compound	symmetry	theory	DOS within ~0.2 eV of E_F [states/eV per atom]	direction-averaged Drude plasma frequency [eV]	bulk resistivity × MFP, directional mean [10⁻¹⁶ Ω m²]
titanium aluminide	Cm	DFT (r2SCAN)	0.463	3.384	17.59